Computed values

Compound & System & Functional & Remark & Reaction free energy (25 °C, 1 bar of each gas) [eV] & Reaction free energy (400 °C, 1 bar of each gas) [eV] & Reaction free energy (900 °C, 1 bar of each gas) [eV] \\
\hline
amorphous SiO2 with one OH group to six Si (modelled as Si36O75H6) & reaction Si-O + CH3OH → Si-OCH3 + H-O of one molecule with one Si-O bond, at one 1.62 Å bond picked as typical, with the attacked Si bonded to 4 O, and the leaving O to 2 Si at an angle of 128° to the bond & r²SCAN+rVV10 & this method missed its lab check on reaction energies; the glass is a bond-switching model & 1.22 & 1.93 & 2.83 \\